DFT results

formula & case & method & remark & result \\
\hline
amorphous InGaZnO4 cooled from the melt at 270 K/ps & O atom (bonded to 2 In and 1 Ga; 2.59 Å from the defect) at interstitial H (charge -1; as a hydroxyl; nearest metals Ga at 2.4 Å, In at 2.5 Å, Zn at 2.5 Å, In at 2.8 Å and In at 2.8 Å) & LAK on r2SCAN geometries & such values missed their lab check; a learned potential made the glass; metals trap two of the electrons, and in HSE06 such forms are almost never as stable as charge +1; includes a lasting rearrangement of the glass & ¹⁷O quadrupolar coupling constant C_Q 4.66 MHz \\
In-Ga-Zn oxide (amorphous, 2:1:1 metal atomic ratio) & O atom (bonded to 2 In and 2 Ga; 3.34 Å from the defect) at interstitial H (charge +1; as a hydroxyl; nearest metals In at 2.7 Å, In at 2.7 Å, In at 2.8 Å, In at 3.2 Å and Ga at 3.4 Å) & LAK on r2SCAN geometries & such values missed their lab check; a learned potential made the glass & ¹⁷O quadrupolar coupling constant C_Q -2.47 MHz \\
amorphous In-Ga-Zn oxide (In:Ga:Zn = 3:1:1) & O atom (bonded to 2 Ga and 1 Zn; to 1 In, 2 Ga and 1 Zn without the defect; 3.78 Å from the defect) at interstitial H (charge +1; as a hydroxyl; nearest metals In at 2.6 Å, In at 2.7 Å, In at 2.8 Å, Ga at 2.8 Å and In at 3.0 Å) & LAK on r2SCAN geometries & such values missed their lab check; a learned potential made the glass & ¹⁷O quadrupolar coupling constant C_Q 4.55 MHz \\
In-Ga-Zn oxide (amorphous, 4:2:3 metal atomic ratio) & O atom (neighbours Ga at 1.90 Å (which has 4 O), Zn at 1.96 Å (4 O), In at 2.13 Å (5 O), Zn at 2.14 Å (4 O); 2.1 Å from the defect) at an O vacancy (charge +2; the missing O was bonded to 1 Ga and 2 Zn; nearest metals Zn at 2.0 Å, Ga at 2.1 Å, Zn at 2.3 Å, In at 3.5 Å and Ga at 3.6 Å) & HSE06 on r2SCAN geometries & such values missed their lab check; a learned potential made the glass & ¹⁷O quadrupolar coupling constant C_Q 2.09 MHz; η_Q 0.45 \\
amorphous In-Ga-Zn oxide (In:Ga:Zn = 2:1:2) & O atom (bonded to 3 In and 1 Ga; 2.83 Å from the defect) at an O vacancy holding one H (charge -1; as H on metal; the missing O was bonded to 2 In, 1 Ga and 1 Zn; nearest metals Zn at 1.9 Å, In at 2.0 Å, In at 2.5 Å, Ga at 2.6 Å and Zn at 3.2 Å) & HSE06 on r2SCAN geometries & such values missed their lab check; a learned potential made the glass; metals trap two of the electrons, and in HSE06 such forms are almost never as stable as charge +1 & ¹⁷O quadrupolar coupling constant C_Q -1.46 MHz \\
amorphous In-Ga-Zn oxide (In:Ga:Zn = 5:1:6) & O atom (bonded to 1 In, 1 Ga and 1 Zn; 3.00 Å from the defect) at an O vacancy holding one H (charge -1; as H on metal; the missing O was bonded to 1 In, 1 Ga and 1 Zn; nearest metals Ga at 1.6 Å, In at 2.2 Å, Zn at 2.9 Å, In at 3.3 Å and In at 3.5 Å) & HSE06 on r2SCAN geometries & such values missed their lab check; a learned potential made the glass; it may ionize in a larger cell; metals trap two of the electrons, and in HSE06 such forms are almost never as stable as charge +1 & ¹⁷O quadrupolar coupling constant C_Q 3.40 MHz \\
amorphous Ga-Zn mixed oxide with a molar Ga-to-Zn ratio of 1:2 & O atom (bonded to 1 Ga and 2 Zn; 3.13 Å from the defect) at interstitial H (charge -1; as H on metal; nearest metals Zn at 1.6 Å, Zn at 1.6 Å, Zn at 2.6 Å, Zn at 2.8 Å and Zn at 3.5 Å) & HSE06 on r2SCAN geometries & such values missed their lab check; a learned potential made the glass; usually not the lowest form at this charge; includes a lasting rearrangement of the glass & ¹⁷O quadrupolar coupling constant C_Q 5.02 MHz \\
In-Ga-Zn oxide (amorphous, 1:3:6 metal atomic ratio) & O atom (bonded to 1 In, 1 Ga and 2 Zn; 3.67 Å from the defect) at an O vacancy (charge +2; the missing O was bonded to 2 Ga and 1 Zn; nearest metals Ga at 1.8 Å, Zn at 2.0 Å, Ga at 2.7 Å, Zn at 3.0 Å and Zn at 3.5 Å) & r2SCAN meta-GGA & such values missed their lab check; a learned potential made the glass; includes a lasting rearrangement of the glass & ¹⁷O quadrupolar coupling constant C_Q 2.19 MHz; η_Q 0.55 \\
In-Ga-Zn oxide (amorphous, 1:1:2 metal atomic ratio) & O atom (bonded to 1 In and 3 Zn; 3.33 Å from the defect) at an O vacancy (charge 0; the missing O was bonded to 1 In, 1 Ga and 2 Zn; nearest metals Zn at 1.6 Å, Zn at 1.7 Å, In at 2.1 Å, Ga at 2.9 Å and Ga at 3.7 Å) & HSE06 on r2SCAN geometries & such values missed their lab check; a learned potential made the glass; includes a lasting rearrangement of the glass & ¹⁷O quadrupolar coupling constant C_Q 2.20 MHz \\
In-Ga-Zn oxide (amorphous, 3:1:2 metal atomic ratio) & O atom (bonded to 1 In, 1 Ga and 2 Zn at 1.85 to 2.54 Å), defect-free, quenched sample 7 & LAK on r2SCAN geometries & such values missed their lab check; a learned potential made the glass & ¹⁷O quadrupolar coupling constant C_Q 3.41 MHz \\
amorphous In2O3 & O atom (bonded to 3 In; 2.98 Å from the defect) at an O vacancy holding one H (charge -1; as H on metal; the missing O was bonded to 3 In; nearest metals In at 1.8 Å, In at 1.9 Å, In at 2.2 Å, In at 3.5 Å and In at 3.5 Å) & HSE06 on r2SCAN geometries & such values missed their lab check; a learned potential made the glass; it may ionize in a larger cell; metals trap two of the electrons, and in HSE06 such forms are almost never as stable as charge +1 & ¹⁷O quadrupolar coupling constant C_Q 5.70 MHz \\
In-Ga-Zn oxide (amorphous, 2:1:3 metal atomic ratio) & O atom (bonded to 1 Ga and 3 Zn at 1.84 to 2.11 Å), defect-free, quenched sample 2 & LAK on r2SCAN geometries & such values missed their lab check; a learned potential made the glass & ¹⁷O quadrupolar coupling constant C_Q -2.53 MHz \\